Simulation summary

According to r2SCAN, the tantalum germanide Ta3Ge2 (space group P4/mbm, tetragonal) has a modulus of rigidity of 97.0 GPa, a modulus of elasticity in tension of 251 GPa, a transverse contraction ratio of 0.30, a crystal density of 13.9 g cm⁻³, a B of 204 GPa and an A_U of 0.33.

According to r2SCAN, the rubidium potassium zinc hydride RbK2ZnH5 (space group I4/mcm, tetragonal) has a hole eff. mass (ab plane) of 2.9 mₑ and a hole eff. mass (c direction) of 0.91 mₑ.